First-principles data

Compound	Symmetry	Case	experiment	Method	Remark	E_form [eV per atom]
ordered Ta0.5Nb0.5W0.5Mo0.5	P4222, no. 93	-	-	rev-vdW-DF2	doubtful: it includes the strain energy of another functional's geometry	-0.11
CaFeNiSi2	F222, no. 22	-	-	SevenNet-0 (machine-learned potential)	-	-0.59
ordered Cd0.75Hg0.25Se	Pmm2, no. 25	-	-	PET-OMat-S (machine-learned potential)	-	-0.51
ordered ZrSi1.5Ge0.5	Amm2, no. 38	-	-	RPA@r2SCAN	-	-0.61
SnInO4	I-4m2, no. 119	-	-	LAK	doubtful: it includes the strain energy of another functional's geometry	-1.52
NbReSTe3	P3m1, no. 156	-	-	PET-OMat-S (machine-learned potential)	doubtful: it includes the strain energy of another functional's geometry	-0.20
FeRh4AgGa2	P4/mmm, no. 123	-	-	r2SCAN	doubtful: it includes the strain energy of another functional's geometry	-0.38
Co4Pt5Cd	P4/mmm, no. 123	-	-	PET-OMat-S (machine-learned potential)	-	-0.10
TiPtSn	P63/mmc, no. 194	-	-	LAK	-	-0.57
Mg4Zn3O7	R-3m	R-3m order with 14% unlike pairs	-	MACE-MPA-0+D3(BJ) (machine-learned potential)	-	-2.33
LuB12	Fm-3m, no. 225	-	-	r2SCAN-L	-	-0.25
ordered YPt2In0.5Ga0.5	P-3m1, no. 164	-	-	OFR2	-	-1.03
InBi	P42/mnm, no. 136	-	-	PET-MAD-S 1.6+D3(BJ) (machine-learned potential)	-	0.02
Tl3TeO3F3	R3, no. 146	-	-	HSE06	-	-1.41
MgZn2HgTe4	I-4	-	-	HSE06	-	-0.62
ordered Mg0.2Cd0.8O	I4/m, no. 87	-	-	MS1	doubtful: it includes the strain energy of another functional's geometry	-1.35
ZnMoO4	I41/a, no. 88	-	ZnMoO4 (P-1): formation enthalpy -1.9687 eV/atom	PBEsol	-	-1.77
ZrNiAgSi2	I-4m2, no. 119	-	-	SevenNet-0 (machine-learned potential)	-	-0.40
HfTa3CN2	Imm2, no. 44	-	-	mBEEF	doubtful: it includes the strain energy of another functional's geometry	-0.94
YbH4N2	I41/amd, no. 141	-	-	PBEsol	-	-0.75
C10H8BrSb3O2	P21/m, no. 11	-	-	LDA	doubtful: it includes the strain energy of another functional's geometry	0.19
C2H4N2S2	P21/c	-	-	PBEsol+D3	doubtful: it includes the strain energy of another functional's geometry	-0.04
CsNa2SbSe4	I-42m, no. 121	-	-	PBEsol+D3(BJ)	doubtful: it includes the strain energy of another functional's geometry	-0.74
AlSbSe	P21/m, no. 11	-	-	LDA	-	-0.43